We ran RPBE on the Al4Fe5Mn(31-1) surface in C2/m (slab: large) and found that its adsorption energy of H by RPBE is -0.76 eV, its adsorption energy of S by RPBE is -1.89 eV and its adsorption energy of H less that of S by RPBE is 1.13 eV.

We ran RPBE on the Zr4GaN3(10-10) surface in P6_3/mmc and found that its adsorption energy of H by RPBE is -0.59 eV, its adsorption energy of OH by RPBE is -1.768 eV and its adsorption energy of H less that of OH by RPBE is 1.17 eV.